First-principles data

* amorphous InGaZnO4 of low density (5.24 g/cm³), O atom (of a hydroxyl; neighbours Ga at 1.89 Å (which has 4 O), Zn at 2.02 Å (4 O); H at 0.973 Å; 0.97 Å from the defect) at interstitial H (charge +1; as a hydroxyl; nearest metals Ga at 2.4 Å, Zn at 2.5 Å, Ga at 2.7 Å, Ga at 3.4 Å and Zn at 3.5 Å): HSE06 on r2SCAN geometries (remark: such values missed their lab check; a learned potential made the glass) quadrupole coupling C_Q of ¹⁷O -6.74 MHz, field-gradient asymmetry η 0.70